Computed values

DFT-LDA run on MgV2S5O (Cm) (remark: doubtful: it includes the strain energy of another functional's geometry) finished: mixing enthalpy with respect to C2/m MgV2O6 and C2/m MgV2S6 = 32.78 meV/atom
DFT (PBEsol) run on MgV2S4O2 (Cm) (remark: doubtful: the cell and its end members may not have kept one structure) finished: mixing enthalpy with respect to C2/m MgV2O6 and C2/m MgV2S6 = 61.14 meV/atom